DFT results

NaSmTe2 (R-3m); r²SCAN+rVV10; √⟨u²⟩ per Cartesian component for Na at 0 K 0.077 Å; √⟨u²⟩ per Cartesian component for Sm at 0 K 0.039 Å; √⟨u²⟩ per Cartesian component for Te at 0 K 0.040 Å
SrInF5 (C2/c), T/K = 300; DFT-r2SCAN; median free path of the heat carriers 7.9 nm; v_median of heat-carrying phonons 2.6 km s⁻¹; median phonon lifetime (heat-carrying modes) 2.8 ps